Calculated properties

1. CdMgSi2Sb3As in P1: DFT (r2SCAN) (remark: doubtful) me* 0.18 m0
2. NaMgP in P4/nmm: M05 computed smallest valence-to-conduction band gap at the same k-point 3.356 eV
3. Ru2LaB2 in I4/mmm: PET-OMAD-S (machine-learned potential) ΔEf -0.39 eV per atom
4. AlCo2FeC in P4/mmm, -1% biaxial strain in the (100) plane: MACE-MPA-0 (machine-learned potential) strain energy per atom 2.994 meV per atom, average of the two in-plane principal stresses (tension taken as positive) -4.754 GPa
5. ThOsH6 in R-3m, at 6 GPa: SevenNet-l3i5 (machine-learned potential) atomic volume 8.5 Å3/atom
6. TeAsBr in P3m1: r2SCAN+D3(BJ) me* 0.25 m0
7. Al2SrTe4 in I422: r2SCAN+D3(BJ) ΔEf -0.99 eV per atom
8. FeO2 in P42nm, -0.8% uniaxial strain along [100]: DFT (PBEsol) net magnetic moment μ 0.00 μ_B/atom
9. Sr2ScNbO6 in C2/m: DFT (PBEsol) elastic Debye temperature θD 518.4 K
10. Al4InAsSb4 in R3m, on the lattice of InGa4AsSb4: DFT (r2SCAN) average nearest-neighbor distance 2.620 Å, avg. NN distance at the Al site (4 neighbors) 2.634 Å
11. In2AsSb in P4/nmm: AM05 ΔEf 0.01 eV per atom
12. KCs4F5 in I4: DFT (r2SCAN) volumetric mass density 4.335 g/cc, average nearest-neighbor distance 2.811 Å, lattice constant a 9.292 Å, cell parameter along the c axis 5.906 Å, average distance from the K site to the atoms in its nearest-neighbour shell 2.709 Å
13. WSn2MgO6 in R3: DFT (PBEsol) atomic volume 12.8 Å3/atom
14. AlZnAgS3 in Cm: sX-LDA computed band gap 2.12 eV
15. Zr2Hf2CN3 in Pmmm: DFT (PBEsol) bulk modulus B0 271 GPa
16. Li2KCsSe2 in P4mm: PET-MAD-S 1.6 (machine-learned potential) bulk modulus B0 17 GPa
17. Cd2MgCl6 in C2/m: PET-OMat-S+D3(BJ) (machine-learned potential) lowest ω_opt(Γ) (< 0 if imaginary) 38.34 cm-1
18. GaAl2BAs4 in R3m: WC me* 0.11 m0
19. Ga2AlP2As in I-4m2, at 1 GPa: BLYP computed band gap 1.46 eV
20. InZnScLu in I4/mmm, +3% biaxial strain in the (110) plane: DFT (r2SCAN) DOS within ~0.2 eV of EF 0.670 states/eV per atom, strain energy per atom 10.37 meV per atom, average of the two in-plane principal stresses (tension taken as positive) 2.617 GPa
21. NiAs-type ScTe in P63/mmc, -2% biaxial strain in the (11-20) plane: DFT (r2SCAN) atomic volume 25.2 Å3/atom
22. BiZr2Sb in R3m, -1.5% uniaxial strain along [0001]: DFT (PBEsol) (remark: without LO-TO splitting) highest-frequency Γ mode without LO–TO splitting 222 cm-1
23. H4GeNCl3 in R3: rVV10 (remark: doubtful: it relaxed to a cell whose proportions differ from the given one's by over 8%) lowest ω_opt(Γ) (< 0 if imaginary) 63.16 cm-1
24. Ni3Co in I4/mmm: PET-OMat-S (machine-learned potential) bulk modulus B0 192 GPa
25. ScYAs2O8 in I-4m2: DFT (r2SCAN) atomic volume 12.3 Å3/atom
26. Hf2CSe in R3m: TM DOS within ~0.2 eV of EF 0.121 states/eV per atom
27. Ga2Zr4CN in P-3m1: DFT (PBEsol) atomic volume 16.2 Å3/atom
28. Rh3Ir in Cmmm: DFT (LDA) DOS within ~0.2 eV of EF 1.182 states/eV per atom, Fermi velocity averaged over the Fermi surface 5.387 10⁵ m/s
29. Pd2SiGe2 in Cm: BEEF-vdW ΔEf -0.15 eV per atom
30. Tl2ZnSiP4 in I-42m: hybrid DFT (HSE06) volumetric mass density 5.683 g/cc, average nearest-neighbor distance 2.367 Å, lattice constant a 5.689 Å, cell parameter along the c axis 11.31 Å, avg. NN distance at the Tl site (4 neighbors) 2.574 Å
31. Ca2GeSe4 in Ama2: DFT (PBEsol) (remark: without LO-TO splitting) highest-frequency Γ mode without LO–TO splitting 286 cm-1
32. In2GaAlP3Bi in Cm: DFT (PBEsol) arithmetic mean of the Voigt and Reuss shear moduli 30.52 GPa, Hill-averaged Young's modulus 78.66 GPa, Poisson's ratio (Voigt–Reuss–Hill average) 0.289, longitudinal sound velocity vl (polycrystalline) 4.464 km/s, shear sound speed (polycrystalline) 2.434 km/s, elastic Debye temperature θD 275.3 K